Simulation summary

## methylated amorphous SiO2 (a model of SiOCH), with 2.8 Si-CH3 and 1.4 OH per nm², carrying the product of O-H* + MoCp2H2 → O-MoH2(C5H5)* + CpH, reaction MoH2(C5H5)* + H2 → MoH3(C5H5)* + H* (with that H on an atom that held the fragment), 1.45 nm² cell, gas at 10 Pa
transition-state theory on HSE06-D3(BJ)//r²SCAN+rVV10 results
remark: not checked against measurements; one patch of a glass that a learned potential made; the product can fall back, so it assumes a further step that takes 1 s; the slab may have a lower form; with estimated vibrations
log10 of the net turnover frequency in s⁻¹ at 150 °C, neglecting competing reactions: -23.9
log10 of the net turnover frequency in s⁻¹ at 250 °C, neglecting competing reactions: -21.5
log10 of the net turnover frequency in s⁻¹ at 350 °C, neglecting competing reactions: -19.9
log10 of the net turnover frequency in s⁻¹ at 450 °C, neglecting competing reactions: -18.7

## amorphous HfO2 with 6.7 OH/nm², reaction Hf(NMe2)4 → HfC8H24N4(H)* (in which the surface's O-H bond parts, with what it took from the surface in brackets; Hf(NMe2)4 = tetrakis(dimethylamido)hafnium) at a full inhibitor layer of HCOOH (bound by HCOOH + OH* → CHO2* + H2O; 6.7 per nm²), less one molecule per cell,, 1.19 nm² cell, gas at 10 Pa
transition-state theory on HSE06-D3(BJ)//r²SCAN+rVV10 results
remark: not checked against measurements; an unconfirmed saddle; one patch of a glass that a learned potential made; the product can fall back, so it assumes a further step that takes 1 s; with estimated vibrations
log10 of the net turnover frequency in s⁻¹ at 150 °C, neglecting competing reactions: -12.0
log10 of the net turnover frequency in s⁻¹ at 250 °C, neglecting competing reactions: -13.7
log10 of the net turnover frequency in s⁻¹ at 350 °C, neglecting competing reactions: -14.8

## bare TiN(100), reaction [C4H11Si]* + Ru(tmm)(CO)3 → [C4H11Si]Ru(tmm)(CO)2* + CO (Ru(tmm)(CO)3 = tricarbonyl(trimethylenemethane)ruthenium) at a full inhibitor layer of butylsilane (bound by SiH3(nBu) → SiC4H11* + ½ H2; 5.6 per nm²), less one molecule per cell,, 1.78 nm² cell, gas at 10 Pa
transition-state theory on r²SCAN+rVV10 results
remark: not checked against measurements; from a constrained structure, not a true saddle; with estimated vibrations
log10(ν / s⁻¹) of the reaction out of the adsorbed state at 250 °C: 11.3
log k (base 10, k in s⁻¹) for the surface reaction from the adsorbed state at 250 °C: -32.3

## pristine Mo(110), reaction [C6H6N]* + MoF6 → F* + [C6H6N]MoF5* at a full inhibitor layer of aniline (bound by aniline → C6H6N* + ½ H2; 2.6 per nm²), 1.54 nm² cell, gas at 10 Pa
transition-state theory on optB88-vdW//r²SCAN+rVV10 results
remark: not checked against measurements; each molecule is taken to wait as the bound ion; the adsorbed precursor is ionized, so this holds only at about one per cell; with estimated vibrations
log k (base 10, k in s⁻¹) for the surface reaction from the adsorbed state at 400 °C: 6.2

## pristine W(110), reaction [C3H5O]* + MoCl5 → Cl* + [C3H5O]MoCl4 at a full inhibitor layer of acetone (bound by acetone → C3H5O* + ½ H2; 4.7 per nm²), 1.48 nm² cell, gas at 10 Pa
transition-state theory on optB88-vdW//r²SCAN+rVV10 results
remark: not checked against measurements; each molecule is taken to wait as the bound ion; with estimated vibrations
Arrhenius activation energy for desorption of the gaseous product at 400 °C: 1.63 eV
base-10 logarithm of the product desorption rate constant in s⁻¹ at 400 °C: 8.0

## bare Ru(0001), reaction Si(OH)(OtBu)3 → Si(OH)(OtBu)2* + OtBu* (Si(OH)(OtBu)3 = tris(tert-butoxy)(hydroxy)silane) at a full inhibitor layer of aniline (bound by aniline → C6H6N* + ½ H2; 1.9 per nm²), 1.57 nm² cell, gas at 10 Pa
transition-state theory on optB88-vdW//r²SCAN+rVV10 results
remark: not checked against measurements; from a constrained structure, not a true saddle; the final products' energy is unknown; the inhibitors move aside, over an unknown barrier; with estimated vibrations
log10 of the net turnover frequency in s⁻¹ at 150 °C, neglecting competing reactions: -31.7
log10 of the net turnover frequency in s⁻¹ at 250 °C, neglecting competing reactions: -23.8
log10 of the net turnover frequency in s⁻¹ at 350 °C, neglecting competing reactions: -20.3

## pristine Cu(111), reaction HfCp(NMe2)3 → C11H22HfN3* + H* (by C-H scission; HfCp(NMe2)3 = (cyclopentadienyl)tris(dimethylamido)hafnium) at a full inhibitor layer of butanoic acid (bound by nPrCOOH → C4H7O2* + ½ H2; 6.1 per nm²), less one molecule per cell,, 1.48 nm² cell
r²SCAN+rVV10 results
remark: an unconfirmed saddle; the inhibitors move aside, over an unknown barrier
Bader charge of the reacting Cu atom at the transition state: 0.07 e
Bader charge of the reacting C atom at the transition state: 0.53 e
Bader charge of the reacting H atom at the transition state: -0.21 e